DFT results

Crystal  Symmetry  Case  Method  Remark  Result
2H-WSe2  P63/mmc  interstitial N  HSE06 hybrid DFT  a lower state may be missing; this method missed its lab check  transition level above valence band (0/-1) 0.70 eV; transition level below conduction band (0/-1) 0.81 eV
Hf1 O4 Zr1  #4  Ga_Hf, an ordered alloy  r2SCAN with HSE06 band edges  the host's gap may be too narrow; the carriers probably lie mostly on the host's atoms; this method missed its lab check  transition level above valence band (+1/-1) 1.03 eV; transition level below conduction band (+1/-1) 4.67 eV
monoclinic ZrO2  -  N_i, in its lowest form at each charge  r2SCAN meta-GGA  not checked against measurements  transition level above valence band (+2/+1) 1.31 eV; pressure coefficient of the transition level's height above the valence band (+2/+1) -12 meV/GPa; pressure coefficient of the transition level's depth below the conduction band (+2/+1) 12 meV/GPa
hexagonal La2O3  #164  Ni_La  r2SCAN with HSE06 band edges  less sure for a partly filled d or f shell; r2SCAN misplaces the host's 4f levels; the host's gap may be too narrow; this method missed its lab check  transition level above valence band (+2/0) 1.21 eV; transition level below conduction band (+2/0) 4.08 eV; transition level above valence band (0/-1) 1.90 eV; transition level below conduction band (0/-1) 3.39 eV; transition level above valence band (-1/-2) 3.38 eV; transition level below conduction band (-1/-2) 1.90 eV